Simulation summary

- splitting of an adsorbed O2 molecule into 2 O adatoms on O-precovered Ir(211), initial O coverage 9.1 nm⁻², slab cell with a surface area of 1.09 nm²: optB88-vdW//rev-vdW-DF2 (remark: not checked against measurements; the layer rearranges into a higher form than its reference, and a lower one may exist; the layer has a lower arrangement that the search missed; the search may have missed a lower arrangement of the layer) ΔE of reaction with adsorbates at infinite separation -1.30 eV
- clean Si(001)-2x1, reaction GeH3CH3(g) → GeH2CH3* + H* (dissociative adsorption) at facing atoms of two dimer rows (bare Si and bare Si), in-plane supercell area 2.36 nm²: rev-vdW-DF2//r²SCAN+rVV10 (remark: not checked against measurements; a state with two lone dangling bonds may have a lower, spin-polarized form) energy of reaction, from isolated reactants to product -1.86 eV
- dissociation of adsorbed PH2 into PH* and H* on Al-terminated Ni2Al3(10-11): rev-vdW-DF2 (remark: not checked against measurements) ΔE of reaction with adsorbates at infinite separation -0.41 eV
- dissociation of adsorbed cyclo[C(CH3)(NCH3)N(CH3)SiH] into adsorbed cyclo[C(CH3)(NCH3)N(CH3)Si] and adsorbed H on the Ni/Si-terminated NiSi(010) slab (axis convention b < a < c): rev-vdW-DF2 (remark: not checked against measurements; a bond is so stretched that an adsorbate may be little more than its pieces) ΔE of reaction with adsorbates at infinite separation -0.17 eV
- the reaction Ti(CH2)(CH3)Cp2* → Ti(CH3)Cp2* + CH2* on Si-terminated C49-TiSi2(021) (axes a < c < b): rev-vdW-DF2 (remark: this method puts whole depositions too far uphill) ΔE of reaction with adsorbates at infinite separation 0.27 eV
- Al(CH3)2(ads) → Al(CH3)(ads) + CH3(ads) on CoAl(110) (Al/Co termination, Al precoverage 14.3 nm⁻²), slab cell with a surface area of 0.91 nm²: rev-vdW-DF2 (remark: this method puts whole depositions too far uphill; an adsorbed state may be short-lived) ΔE of reaction with adsorbates at infinite separation -1.01 eV
- Al(CH3CH(CH2)CH3)I(ads) → AlI(ads) + CH3CH(CH2)CH3(ads) on D0₂₃ ZrAl3(110) (Al-terminated): optB88-vdW//rev-vdW-DF2 (remark: this method puts whole depositions too far uphill) ΔE of reaction with adsorbates at infinite separation 0.43 eV
- hydroxylated monoclinic ZrO2(-111), with 4.5 bridging OH per nm², reaction O-Zr(NMe2)3* + OH → O-Zr(NMe2)2(OH)* + NMe2 (ligand's substitution by a radical; following O-H* + Zr(NMe2)4 → O-Zr(NMe2)3* + HNMe2; the grafted Zr is bonded to two O of the surface), 1.33 nm² cell: rev-vdW-DF2//r²SCAN+rVV10 (remark: not checked against measurements) reaction energy ΔE, separated reactants → separated products -1.96 eV
- CO2* dissociation to CO* + O* on O/Rh(211) with an initial coverage of 7.5 O atoms/nm², slab cell with a surface area of 1.07 nm²: rev-vdW-DF2 (remark: not checked against measurements) ΔE of reaction with adsorbates at infinite separation 0.50 eV
- amorphous-phase Ta2O5, reaction Ta-O + HCl → Ta-Cl + H-O of one molecule with one Ta-O bond, single 1.89 Å bond picked for low TS energy, attacked Ta 5-fold coordinated by O, leaving O 2-fold coordinated by Ta, bond angle at that O 160°: PBE0-D3(BJ) on r²SCAN+rVV10 geometries (remark: the same calculation in r2SCAN+rVV10 missed its lab check on reaction energies; a learned potential made the glass; the search is unsure in glasses with a metal; the attacked bond doesn't fully break) product-state energy with the free molecule plus empty glass as the zero of energy (negative = more stable) 0.08 eV
- *CH3N → *CH3 + *N on the Si/Ti-terminated Ti5Si3(0001) facet: RPBE//rev-vdW-DF2 (remark: not checked against measurements; the program warned about an electronic state; an adsorbed atom has sunk below the surface) ΔE of reaction with adsorbates at infinite separation -2.45 eV
- CH3CH2OH* + F* → CH3CH2O* + HF* on Ru(0001) (11.8 F/nm² precoverage), slab cell with a surface area of 1.02 nm²: RPBE//rev-vdW-DF2 (remark: not checked against measurements; an adsorbed state may be short-lived) ΔE of reaction with adsorbates at infinite separation 0.28 eV
- dissociation of adsorbed SiBr2CH3 to adsorbed CH3 and SiBr2 on Si-terminated HfSi(210) (lattice constants b < c < a): rev-vdW-DF2 (remark: not checked against measurements) ΔE of reaction with adsorbates at infinite separation 0.76 eV
- dissociation of adsorbed CH3CH2I into adsorbed CH2CH2I and H on F-precovered Mo(110) (10.7 F atoms per nm²), slab cell with a surface area of 1.12 nm²: r²SCAN+rVV10//rev-vdW-DF2 (remark: not checked against measurements; the layer rearranges into a higher form than its reference, and a lower one may exist; an adsorbed state may be short-lived; the layer has a lower arrangement that the search missed) ΔE of reaction with adsorbates at infinite separation -0.12 eV
- reaction SiH2I2* → SiHI2* + H* on Si-terminated Mo3Si(110) precovered with 3.7 PF3 per nm², slab cell with a surface area of 1.35 nm²: r²SCAN+rVV10//rev-vdW-DF2 (remark: not checked against measurements; the layer rearranges into a higher form than its reference, and a lower one may exist; an adsorbed state may be short-lived) ΔE of reaction with adsorbates at infinite separation -0.32 eV
- SiHCl3* → SiHCl2* + Cl* on Ru/Si-terminated RuSi(110) (CsCl-type) with 7.2 Cl per nm² already adsorbed, slab cell with a surface area of 0.97 nm²: RPBE//rev-vdW-DF2 (remark: not checked against measurements; the layer rearranges into a higher form than its reference, and a lower one may exist; an adsorbed state may be short-lived) ΔE of reaction with adsorbates at infinite separation 1.63 eV
- reaction of Hf(CH3O)* with H* forming Hf* and CH3OH* on Hf/N-terminated HfN(100): RPBE//rev-vdW-DF2 (remark: this method puts whole depositions too far uphill) ΔE of reaction with adsorbates at infinite separation 2.20 eV
- the reaction CH3C(CH3)NCCH3* → CH3C(CH2)NCCH3* + H* on Al/Cu-terminated θ-CuAl2(101): optB88-vdW//rev-vdW-DF2 (remark: not checked against measurements) ΔE of reaction with adsorbates at infinite separation 0.11 eV
- (10-10) surface of AlN with one OH bonded to each outermost aluminum atom and one H to each outermost nitrogen atom, etch step *Al + *NH2 + HCl(g) → *Al-Cl + NH3(g) (HCl turning NH2 into NH3; once the site has reacted with 1 HCl), A_cell = 0.93 nm²: RPBE//r²SCAN+rVV10 (remark: not checked against measurements; other bonds change too; the surface is metastable, as it has a lower form) E(separated products) − E(separated reactants) at the best site found -0.18 eV
- amorphous-phase Al2SiO5, reaction Si-O + HCl → Si-Cl + H-O of one molecule with one Si-O bond, for cleavage of one typical 1.59 Å bond between the Si under attack (bound to 4 O) and the departing O (bound to 1 Si and 1 Al, bond angle 143°): r²SCAN+rVV10 (remark: this method missed its lab check on reaction energies; a learned potential made the glass; the search is unsure in glasses with a metal; the molecule splits at another bond first) product-state energy with the free molecule plus empty glass as the zero of energy (negative = more stable) 1.39 eV
- Ta(110) with a terrace F coverage of 0.8 nm⁻², etch step *TaF2 + *F → TaF3(g) (the Ta is an adatom, and takes F from the terrace), 1.23 nm² slab cell: RPBE//r²SCAN+rVV10 (remark: not checked against measurements; a structure isn't fully relaxed) ΔE_rxn including desorption of the products 2.89 eV, desorption energy (E_des) of the gas-phase product 2.25 eV, desorption energy of the gaseous product relative to its most stable adsorbed state found 2.60 eV
- decomposition of adsorbed Ni(cyclo[CCHCHCHCH])(CH2CHCH2) to adsorbed Ni(CH2CHCH2) and adsorbed cyclo[CCHCHCHCH] on the aluminum-terminated (100) surface of NiAl: r²SCAN+rVV10//rev-vdW-DF2 (remark: this method puts whole depositions too far uphill; an adsorbate's ring lies on the surface, and has nearly left its metal) ΔE of reaction with adsorbates at infinite separation -0.47 eV
- reaction (Cp)* → cyclo[CCHCHCHCH]* + H* on Si-terminated hexagonal MoSi2(10-11): RPBE//rev-vdW-DF2 (remark: not checked against measurements) ΔE of reaction with adsorbates at infinite separation -0.31 eV
- *CH2CH → *C2H2 + *H on the Co/Si-terminated CoSi2(110) facet: r²SCAN+rVV10//rev-vdW-DF2 (remark: not checked against measurements) ΔE of reaction with adsorbates at infinite separation -0.11 eV
- reaction SiH3CH3* → SiH2CH3* + H* on Si-terminated IrSi(011) (axes b < a < c) precovered with 4.4 PF3 per nm², slab cell with a surface area of 1.57 nm²: rev-vdW-DF2 (remark: not checked against measurements) ΔE of reaction with adsorbates at infinite separation -0.64 eV
- amorphous-phase HfSiO4, reaction Si-O + CH3OH → Si-OCH3 + H-O of one molecule with one Si-O bond, for cleavage of one typical 1.63 Å bond between the Si under attack (bound to 4 O) and the departing O (bound to 1 Si and 1 Hf, bond angle 137°): rev-vdW-DF2 on r²SCAN+rVV10 geometries (remark: the same calculation in r2SCAN+rVV10 missed its lab check on reaction energies; a learned potential made the glass; other bonds change too; the search is unsure in glasses with a metal; the attacked bond doesn't fully break) product-state energy with the free molecule plus empty glass as the zero of energy (negative = more stable) 1.00 eV